Mg3ZnTe4 [P-43m], (110) surface by r2SCAN+rVV10 -> semilocal electron affinity 3.55 eV, semilocal ionisation energy 5.95 eV
stannite Cu2CdSiTe4 [I-42m], (001) surface by r2SCAN+rVV10 -> semilocal electron affinity 3.85 eV, semilocal ionisation energy 4.60 eV
(100) Ca3Mo2O7 surface [Cmc2_1, no. 36] by r²SCAN -> semilocal electron affinity 1.59 eV, semilocal ionisation energy 2.04 eV
tetradymite-type Sb2Te2Se [R-3m], (0001) surface by r2SCAN+rVV10 -> semilocal electron affinity 4.24 eV, semilocal ionisation energy 4.40 eV
MgBe2Se3 [Cc], (33-1) surface by r2SCAN+rVV10 -> semilocal electron affinity 3.14 eV, semilocal ionisation energy 6.25 eV
(001) AsCuGa2Te2 surface [I-4m2, no. 119] by r2SCAN+rVV10 -> semilocal electron affinity 3.87 eV, semilocal ionisation energy 4.42 eV
(100) orthorhombic CaO3Ti surface [Pnma, no. 62] by r2SCAN+rVV10 (remark: about 0.3 eV less on a face of like energy) -> semilocal electron affinity 4.04 eV, semilocal ionisation energy 6.88 eV
(0001) Cd3Cl3P surface [P-3m1, no. 164] by r2SCAN+rVV10 -> semilocal electron affinity 4.59 eV, semilocal ionisation energy 6.95 eV
La2NiTiO6 [P21/c], (010) surface by r2SCAN+U+rVV10 -> semilocal electron affinity 2.68 eV, semilocal ionisation energy 6.17 eV
(010) Al2GeMgN4 surface [Pmn2_1, no. 31] by r²SCAN (remark: about 0.4 eV less on a face of like energy) -> semilocal electron affinity 1.76 eV, semilocal ionisation energy 5.84 eV
(001) Ba4O10Zr3 surface [I4/mmm, no. 139] by r2SCAN+rVV10 -> semilocal electron affinity 0.43 eV, semilocal ionisation energy 4.16 eV
Sr2SnO4 [P42/ncm], (001) surface by r²SCAN -> semilocal electron affinity 0.94 eV, semilocal ionisation energy 4.62 eV
(01-12) C3N6Y2 surface [R-3c, no. 167] by r2SCAN+rVV10 -> semilocal electron affinity 2.18 eV, semilocal ionisation energy 6.55 eV
(11-20) Al4As4CdSe surface [R3m, no. 160] by r2SCAN+rVV10 -> semilocal electron affinity 3.76 eV, semilocal ionisation energy 5.59 eV
(11-20) BiCaO3 surface [R3, no. 146] by r2SCAN+rVV10 -> semilocal electron affinity 3.80 eV, semilocal ionisation energy 5.85 eV
(010) orthorhombic perovskite CaHfO3 surface by r²SCAN -> semilocal electron affinity 0.60 eV, semilocal ionisation energy 5.65 eV
(010) M'-O4TaY surface [P2/c, no. 13] by r2SCAN+rVV10 -> semilocal electron affinity 3.36 eV, semilocal ionisation energy 7.92 eV
(111) F7O5V4 surface [P1, no. 1] by r2SCAN+rVV10 (remark: a learned potential puts a cut that couldn't be used 0.05 J/m² lower) -> semilocal electron affinity 6.71 eV, semilocal ionisation energy 7.00 eV
(010) InO4Ta surface [C2/c, no. 15] by r²SCAN -> semilocal electron affinity 4.52 eV, semilocal ionisation energy 8.05 eV
(001) AgCr3O8 surface [C2/m, no. 12] by r2SCAN+rVV10 (remark: about 1.2 eV more on a face of like energy) -> semilocal electron affinity 4.48 eV, semilocal ionisation energy 5.69 eV
(102) defect chalcopyrite Ga2Te4Zn surface by r2SCAN+rVV10 -> semilocal electron affinity 4.12 eV, semilocal ionisation energy 5.36 eV
(111) Ca2DyO6Ru surface [C2/m, no. 12] by r2SCAN+rVV10 (remark: about 0.8 eV less on a face of like energy; 4f levels left out) -> semilocal electron affinity 4.22 eV, semilocal ionisation energy 5.35 eV
(0001) GeO6SrTe surface [P312, no. 149] by r²SCAN (remark: about 2.9 eV more on a face of like energy) -> semilocal electron affinity 0.70 eV, semilocal ionisation energy 4.81 eV
MgGa2SnN4 [I-42m], (110) surface by r2SCAN+rVV10 (remark: from the mean of two faces 1.2 eV apart) -> semilocal electron affinity 4.18 eV, semilocal ionisation energy 5.82 eV